DFT-PBEsol predicts that the Y_Th defect in ThGa2 (space group No. 191) (1/8 substitution) has a substitutional energy of -0.13 eV.

PET-OMat-S (machine-learned potential) predicts that In substituting for Pt in 1T-PtSe2 (space group P-3m1) (1 in 9) (remark: doubtful: it includes the strain energy of another functional's geometry) has a substitutional energy of 0.41 eV.

PBE+D4 predicts that the O_N defect in AlN (aluminum nitride) (space group No. 225) (1/16 substitution) (remark: doubtful: it includes the strain energy of another functional's geometry) has a substitutional energy of 1.25 eV.

DFT-PBE predicts that the Si_Ga defect in spinel cadmium gallate (space group No. 227) (1/8 substitution) has a substitutional energy of -0.88 eV.

DFT-PBEsol gives the Te_Sb defect in Hf4CoIr3Sb4 (space group No. 215) (1/8 substitution) a substitutional energy of 1.23 eV.

DFT-PBE predicts that the Cd_In defect (site 3 of 3) in ScIn3O6 (space group No. 146) (1/12 substitution) (remark: doubtful: it includes the strain energy of another functional's geometry) has a substitutional energy of 2.52 eV.

MACE-MPA-0 (machine-learned potential) predicts that Pb substituting for Ga in zinc-blende GaSb (space group F-43m) (1 in 16) has a substitutional energy of 0.78 eV.

rVV10 predicts that the P_Ge defect in SnGe (space group No. 164) (1/18 substitution) (remark: doubtful: it includes the strain energy of another functional's geometry) has a substitutional energy of 0.44 eV.